DFT results

Formula; Symmetry; Case; Functional; Remark; Result
reaction Ru(C2H5)Cp(CO)2* → Ru(cyclo[CCHCHCHCH])(C2H5)(CO)2* + H* on Ru(0001) precovered with 5.0 C2H5 per nm²; -; simulation cell of 1.59 nm² in the surface plane; optB88-vdW//rev-vdW-DF2; "the same calculation in rev-vdW-DF2 missed its lab check on clean surfaces' barriers; the layer rearranges into a higher form than its reference, and a lower one may exist; the search may have missed a lower arrangement of the layer; it binds differently on the clean surface"; E_TS(covered) − E_TS(clean), both relative to the gas phase 1.67 eV
LuNi4As2; P42/mnm; r2SCAN structure; r2SCAN + Boltzmann transport with a constant mean free path; "this method missed its lab check; the mean Hall coefficient's sign depends on the scattering that is assumed; the bands' parts of the mean Hall coefficient nearly cancel, so unequal scattering could change even its sign; so anisotropic that a polycrystal's value can lie far from the mean"; "ordinary low-field Hall coefficient R_H for B ∥ a at 295 K (negative for electrons) -2.51 ×10⁻¹⁰ m³/C; ordinary Hall resistivity per unit field ρ_H/B at 295 K for weak B along c (negative for electron-like conduction) -0.437 ×10⁻¹⁰ m³/C; ordinary ⟨R_H⟩ (295 K, B → 0, orientation average) -1.82 ×10⁻¹⁰ m³/C"